Calculated properties

crystal & symmetry & case & functional & remark & ΔE$_{sub}$ [eV] \\
\hline
La4Si2Sb & I-42d & Bi substituting for Si, 1 in 8 & LDA & doubtful: it includes the strain energy of another functional's geometry & -0.72 \\